Computed values

Crystal & Symmetry & System & Theory & Remark & Result \\
\hline
Cs$_{2}$H$_{2}$SSe & No. 2 & - & r2SCAN & - & onset of strong absorption (10 per μm) 4.184 eV; reflectance at 589 nm 8.105 %; refractive index at 589 nm 1.796; extinction coefficient at 589 nm 0.000; refractive index at 193 nm 1.831; extinction coefficient at 193 nm 0.537 \\
Zr$_{2}$Si (zirconium silicide) & No. 140 & W$_\text{Zr}$, 1 in every 16 substituted & PBEsol & - & substitution energy 1.02 eV \\
Ta-Ni-Ga compound TaNi$_{4}$Ga & No. 12 & (1 0 0) slab, d$_{slab}$ = 6.4 Å & HSE06 & - & work function 4.71 eV \\
ordered Ta$_{0.5}$Nb$_{0.5}$C & No. 2 & V$_\text{C}$ (q = 0) (site 3 of 5), cell size N$_{atoms}$ = 32 & HSE06 & - & density of states within about 0.4 eV of the Fermi level 0.300 states/eV per atom \\
Zn2GeSiAs4 & I-42m & Ga substituting for Si, 1 in 4 & TM & doubtful: it includes the strain energy of another functional's geometry & substitution energy -0.19 eV \\
Ga-Al compound Ga$_{2}$Al & No. 123 & (0 0 1) slab, d$_{slab}$ = 12.2 Å & r²SCAN+D3(BJ) & doubtful & density of states within about 0.2 eV of the Fermi level 0.313 states/eV per atom \\
Co-Ga-Sn compound Co$_{2}$Ga$_{3}$Sn & No. 42 & - & LDA & doubtful: it includes the strain energy of another functional's geometry & formation energy -0.20 eV/atom \\
Co-Ni-Cu compound CoNi$_{2}$Cu$_{5}$ & No. 6 & V$_\text{Cu}$ (q = 0) (next to 10 Cu and 2 Ni), 32-atom host supercell, chemical potentials taken from the elemental phases & PBEsol & - & formation energy 1.39 eV \\
Ir$_{4}$InSe$_{8}$ (iridium indium selenide) & No. 119 & Rh$_\text{Ir}$, 1 in every 8 substituted & MACE-MPA-0 (machine-learned potential) & - & substitution energy -0.35 eV \\
Ti6MoCo5 & Immm & (001) surface, 18.8 Å film & BEEF-vdW & - & density of states within about 0.2 eV of the Fermi level 0.777 states/eV per atom; spin polarisation near the Fermi level 13.11 %; largest spin moment on one atom 0.740 μB \\
Ir-Ag-Cu-Al compound IrAg$_{2}$CuAl$_{4}$ & No. 156 & (11$\bar{2}$0) slab, d$_{slab}$ = 10.5 Å & HSE06 & doubtful: it includes the strain energy of another functional's geometry & surface energy 1.33 J/m2 \\
AgIn$_{3}$Sn$_{2}$S$_{8}$ (silver indium tin sulfide) & No. 160 & Bi$_\text{Sn}$ (6-fold site), 1 in every 4 substituted & HSE06 & - & density of states within about 0.4 eV of the Fermi level 0.053 states/eV per atom \\
SrPb$_{2}$O$_{2}$Cl$_{2}$ & No. 12 & V$_\text{Sr}$ (q = 0), 28-atom host supercell, chemical potentials taken from the elemental phases & HSE06 & doubtful: it includes the strain energy of another functional's geometry & formation energy 8.19 eV \\
Hf2Zr5C7 & R-3m & - & LDA & - & density of states within about 0.4 eV of the Fermi level 0.161 states/eV per atom \\
Au-Ag-In compound Au$_{6}$AgIn$_{3}$ & No. 11 & (0 1 0) slab, d$_{slab}$ = 4.6 Å & rev-vdW-DF2 & - & density of states within about 0.2 eV of the Fermi level 0.339 states/eV per atom \\
Cd$_{3}$SSe$_{2}$ (10$\bar{1}$0) & No. 186 & d$_{slab}$ = 7.3 Å & HSE06 & - & electron affinity 4.03 eV \\